amorphous InGaZnO4 (cooled at 270 K/ps), In atom (neighbours O at 2.06, 2.07, 2.28, 2.29 and 2.40 Å; nearest metal Ga at 3.21 Å; 1.85 Å from the defect) at an O vacancy (charge +2; the missing O was bonded to 1 In, 1 Ga and 1 Zn; nearest metals In at 1.9 Å, Zn at 2.0 Å, Ga at 2.5 Å, Ga at 3.1 Å and Ga at 3.3 Å) by LAK on r2SCAN geometries (remark: such values missed their lab check, which had only other elements; a learned potential made the glass) -> quadrupole coupling C_Q of ¹¹⁵In -320 MHz, field-gradient asymmetry η 0.52